Simulation summary

formula; space group; lab value; functional; result
tetragonal CsMnI2Br; #108; -; r2SCAN+U+rVV10; "me* (∥ ab) 0.52 mₑ; electron mass parallel to the c-axis 0.50 mₑ"
tetragonal iron trigallide; #136; -; r2SCAN; "me* (∥ ab) 1.7 mₑ; electron mass parallel to the c-axis 0.99 mₑ"
orthorhombic zinc(II) oxide; #61; "ZnO (P63mc): electron mass 0.28 m_e (single crystal, in the basal plane, bare mass, magnetic field parallel to c, cyclotron resonance); ZnO (wurtzite, P63mc): electron mass 0.28 m_e (along c, 300 K)"; r2SCAN; "electron mass parallel to the c-axis 0.21 mₑ; me* along b 0.22 mₑ; effective mass of electrons along the crystallographic a axis 0.24 mₑ"
Na2CoAuH6; P-3m1; -; r2SCAN; "me* (∥ ab) 0.66 mₑ; electron mass parallel to the c-axis 0.45 mₑ"
monoclinic CsK3Cd2Pb2; #6; -; r2SCAN; "me* along b 0.27 mₑ; me* at 16° from [10−1] 0.49 mₑ; me* at 19° from [101] 1.6 mₑ"
monoclinic Ba4Pd2PtO10; #14; -; r2SCAN; "me* along b 1.8 mₑ; effective mass of electrons at an angle of 13° to the crystallographic c axis 4.6 mₑ; conduction-band effective mass 13° off the bc-plane normal 15 mₑ"
monoclinic Na2LiPaS4; #10; -; r2SCAN; "me* along b 4.2 mₑ; electron effective mass along [101] 10 mₑ"
monoclinic CdSb2S3Br2; #12; -; r2SCAN+rVV10; "me* along b 0.16 mₑ; me* (⊥ bc) 1.2 mₑ; electron mass parallel to the c-axis 4.0 mₑ"
monoclinic Ba2ReO5(OH); #8; -; r2SCAN; "me* along b 1.6 mₑ; effective mass of electrons at an angle of 12° to the crystallographic c axis 1.9 mₑ; conduction-band effective mass 12° off the bc-plane normal 2.1 mₑ"
monoclinic MgV2Cl6; #12; -; r2SCAN+U+rVV10; "me* along b 2.2 mₑ; electron effective mass along a direction 5° from [100] 4.4 mₑ; electron effective mass at 5° from the normal to the ab plane 30 mₑ"
tetragonal Li6FeO4; #137; -; r2SCAN+U; "me* (∥ ab) 0.65 mₑ; electron mass parallel to the c-axis 0.63 mₑ"
triclinic C22H19NOSe; #1; -; r2SCAN+rVV10; "electron effective mass along a direction 6° from [100] 5.4 mₑ; me* at 9° from b 15 mₑ; electron effective mass at 9° from the normal to the ab plane 42 mₑ"